DFT results

When InGaZnO₄ (R3m, #160) ((11-20) plane strained biaxially by +3%, remaining dimensions unchanged) is calculated with r2SCAN+D4, the directionally averaged hole effective mass (harmonic mean) is 1.169 m₀.

When BaAl₂Ga₂O₇ (P6₃/m, #176) (pressure: 6 GPa) is calculated with r2SCAN+rVV10+SOC, the directionally averaged hole effective mass (harmonic mean) is 2.159 m₀.

When PbMg₂As₂O₈ (R-3, #148) is calculated with r2SCAN (remark: doubtful), the directionally averaged hole effective mass (harmonic mean) is 2.537 m₀.

When Lu3Ga2Al2N7 (R3m) is calculated with PBEsol, the directionally averaged hole effective mass (harmonic mean) is 0.412 m₀.